First-principles data

r2SCAN+rVV10 gives AlInAs₂(100) [P4̄m2] [zincblende (110)] covered by InP(110) [F4̄3m] a work of separation per unit area of 1.82 J/m2, a shortest nearest-neighbor distance across the interface of 2.37 angstrom and an interface dipole Δ of -0.0991 eV.
r2SCAN+rVV10 gives NaCl(100) [Fm3̄m] covered by KF(100) [Fm3̄m] a work of separation per unit area of 0.195 J/m2, a shortest nearest-neighbor distance across the interface of 2.33 angstrom and an interface dipole Δ of -0.846 eV.